As on S's site in Ag3PS4 (space group Pmn21) (site 4b at 0.22 0.66 0.57) was studied in r2SCAN with HSE06 band edges (remark: further charges may be stable), where its transition level above valence band (0/-1) equals 1.12 eV and its transition level below conduction band (0/-1) equals 1.12 eV. Within r2SCAN, a (114)-oriented surface of tetragonal CoPd7 (space group I4/mmm, tetragonal) (terminated by CoPd7 over CoPd7) is found to have a work function of 5.06 eV. Within r2SCAN with HSE06 band edges, a Br-on-S substitution in trigonal lithium hexathiohypodiphosphate (space group P-3m1, trigonal) (site 6i at 0.23 0.77 0.24) is found to have an emission width at 300 K (hole capture at charge 0) of 0.54 eV. The (101) surface of Rb2RuO4 (space group Pnma) (ending in half a plane of O over half a plane of O and RuO2, from the bulk band edges) was studied in r2SCAN, where its ionization potential equals 4.80 eV.